Cl-doped Zn$_2$SnO$_4$ (P$_{4122}$), 3.12% Cl_O, 1.5×10²¹ cm⁻³, periodic array of neutral dopants, site beside 3 Zn and 1 Sn, at the undoped r2SCAN lattice, site symmetry 1
functional: DFT-r2SCAN
remark: not checked against measurements
interatomic distance from Cl averaged over its first nearest neighbors (1NN): 2.431 Å
length of the shortest bond to chlorine: 2.348 Å
longest first-neighbour distance around the chlorine atom: 2.490 Å
displacement Δr of Cl relative to the host lattice site: 0.33 Å
average nearest-neighbor distance of the replaced atom in the undoped crystal: 2.042 Å
average linear lattice strain if the cell were allowed to relax: 0.833 %